the gas-phase ligand exchange Al(CH3CH(CH3)O)(CH3)2 + BH3 → AlH(CH3CH(CH3)O)(CH3) + BH2CH3 was studied in ωB97X-D3(BJ), where its molar reaction entropy Δ$_{r}$S at T = 298 K and p = 1 bar equals 6.0 J/(mol K) and its ΔZPE of reaction equals 2.1 kJ mol⁻¹.

Within ωB97X-D3(BJ), the gas-phase ligand substitution of InF$_{3}$ with SiH$_{3}$N(CH$_{3}$)$_{2}$, giving In(N(CH$_{3}$)$_{2}$)F$_{2}$ and releasing SiH$_{3}$F is found to have a molar reaction entropy Δ$_{r}$S at T = 298 K and p = 1 bar of 1.0 J/(mol K) and a ΔZPE of reaction of -0.5 kJ mol⁻¹.

Within ωB97X-D3(BJ), the gas-phase silylation InCp + SiH4 → In(SiH3) + CpH is found to have a molar reaction entropy Δ$_{r}$S at T = 298 K and p = 1 bar of 41.3 J/(mol K) and a ΔZPE of reaction of 3.9 kJ mol⁻¹.

the insertion reaction VOCl$_{3}$ + SiH$_{2}$ → VO(SiH$_{2}$Cl)Cl$_{2}$ in the gas phase was studied in ωB97X-D3(BJ) (remark: a species has a lower, rearranged form), where its molar reaction entropy Δ$_{r}$S at T = 298 K and p = 1 bar equals -142.2 J/(mol K) and its ΔZPE of reaction equals 15.3 kJ mol⁻¹.

Within ωB97X-D3(BJ), the gas-phase protolysis Ni(CH2CHCH2)Cp + CH3OH → Ni(CH3O)Cp + CH3CHCH2 is found to have a molar reaction entropy Δ$_{r}$S at T = 298 K and p = 1 bar of 53.1 J/(mol K) and a ΔZPE of reaction of -4.1 kJ mol⁻¹.

the gas-phase silylation Ir(acac)(cod) + SiH4 → Ir(SiH3)(cod) + Hacac (Hacac: acetylacetone (enol), acac: acetylacetonate, cod: 1,5-cyclooctadiene) was studied in ωB97X-D3(BJ), where its molar reaction entropy Δ$_{r}$S at T = 298 K and p = 1 bar equals 66.0 J/(mol K) and its ΔZPE of reaction equals 4.6 kJ mol⁻¹.

Within ωB97X-D3(BJ), the gas-phase reaction MoO2Br2 + cyclo[NHSiH2NHSiH2] → MoO2(cyclo[NSiH2NHSiH2])Br + HBr (second reactant: a molecular model of a silazane ring of two Si; surface modeled: silicon nitride) (remark: a structure keeps a stray imaginary mode) is found to have a molar reaction entropy Δ$_{r}$S at T = 298 K and p = 1 bar of -19.0 J/(mol K) and a ΔZPE of reaction of -10.4 kJ mol⁻¹.

the gas-phase reaction Ru(tmm)(CO)2 + SiH3NHSiH3 → RuH(N(SiH3)2)(tmm)(CO)2 (second reactant: a molecular model of an imide bridge; surface modeled: silicon nitride; tmm: trimethylenemethane) was studied in ωB97X-D3(BJ) (remark: the pair has a much lower bound form, so the molecule may stay on the site instead; a species has a lower, rearranged form; a species is a high-lying triplet, not what would really form), where its molar reaction entropy Δ$_{r}$S at T = 298 K and p = 1 bar equals -161.8 J/(mol K) and its ΔZPE of reaction equals -12.9 kJ mol⁻¹.

Within ωB97X-D3(BJ), the gas-phase reaction Hf(CH3)2Cp2 + HOSiH2OSiH2OH → Hf(OSiH2OSiH2OH)(CH3)2Cp + CpH (second reactant: a molecular model of a pair of neighbouring silanols; surface modeled: silica) (remark: the new group bends back onto the metal, which a surface may not allow) is found to have a molar reaction entropy Δ$_{r}$S at T = 298 K and p = 1 bar of -7.5 J/(mol K) and a ΔZPE of reaction of -4.4 kJ mol⁻¹.

Within ωB97X-D3(BJ), the insertion reaction WF$_{6}$ + SiH$_{2}$ → W(SiH$_{2}$F)F$_{5}$ in the gas phase is found to have a molar reaction entropy Δ$_{r}$S at T = 298 K and p = 1 bar of -129.4 J/(mol K) and a ΔZPE of reaction of 16.8 kJ mol⁻¹.

Within ωB97X-D3(BJ), the gas-phase oxidative addition of SiH$_{2}$Cl$_{2}$ to Co(CH$_{2}$CHCH$_{2}$)(CO)$_{2}$ to form CoH(CH$_{2}$CHCH$_{2}$)(SiHCl$_{2}$)(CO)$_{2}$ (remark: a species has a lower, rearranged form; the bond is only partly broken in the product) is found to have a molar reaction entropy Δ$_{r}$S at T = 298 K and p = 1 bar of -180.2 J/(mol K) and a ΔZPE of reaction of 7.7 kJ mol⁻¹.

Within ωB97X-D3(BJ), the gas-phase oxidative addition Ru(C2H5)Cp(CO) + HCl → RuH(C2H5)CpCl(CO) (remark: a species has a lower, rearranged form) is found to have a molar reaction entropy Δ$_{r}$S at T = 298 K and p = 1 bar of -146.3 J/(mol K) and a ΔZPE of reaction of 14.4 kJ mol⁻¹.